Computed values

According to r²SCAN+rVV10, monoclinic NiS6F2 [No. 12] has a formation energy relative to the convex hull of 211 meV atom⁻¹, an E_coh of 3.34 eV per atom and a mass density of 2.86 g/cm3.